First-principles data

At the DFT (PBEsol) level, CsRbO2Cl in Cm shows a volume of 28 Å³ per atom.

According to r2SCAN meta-GGA, trigonal B1 In1 P2 in P3m1, #156 has a volume of 18 Å³ per atom.

At the PET-OMat-S (machine-learned potential) level, monoclinic tantalum niobium vanadium carbide (Ta3Nb2VC6) in C2/m, #12 shows a volume of 11 Å³ per atom.

At the r2SCAN meta-GGA level, orthorhombic TiCoAl intermetallic in Cmcm, #63 shows a volume of 13 Å³ per atom.

According to DFT (PBEsol), tetragonal FeCoSn2 intermetallic in P4/mmm, #123 has a volume of 15 Å³ per atom.

According to HSE06 hybrid DFT, BaI2O6 in C2/c has a volume of 19 Å³ per atom.

According to MACE-MPA-0 (machine-learned potential), tetragonal P1 S4 Sc4 in I4/m, #87 has a volume of 20 Å³ per atom.

At the MACE-MPA-0 (machine-learned potential) level, tetragonal HfAu8 intermetallic in I4/mmm, #139 shows a volume of 18 Å³ per atom.

According to LDA+U, ScInW2O8 in P-3m1 has a volume of 17 Å³ per atom.

According to HSE06 hybrid DFT, monoclinic Y2Ni2Al3Ga intermetallic in Cm, #8 has a volume of 18 Å³ per atom.

According to DFT (PBEsol), orthorhombic ordered Al0.75In1.25O3 in Imm2, #44 has a volume of 12 Å³ per atom.

At the MACE-MPA-0+D3(BJ) (machine-learned potential) level, monoclinic Cd1 Se1 Te1 Zn1 in Cm, #8 shows a volume of 29 Å³ per atom.

According to r2SCAN meta-GGA, trigonal Al2 In2 N3 P1 in P3m1, #156 has a volume of 15 Å³ per atom.

According to PET-MAD-S 1.6 (machine-learned potential), tetragonal Nb3Ag2 intermetallic in I4/mmm, #139 has a volume of 18 Å³ per atom.

At the PET-OMat-S (machine-learned potential) level, Zn3CdHg6S2Te8 in Cm shows a volume of 33 Å³ per atom.

According to DFT (PBEsol), orthorhombic AuCu4MgZn3 intermetallic in Fmm2, #42 has a volume of 13 Å³ per atom.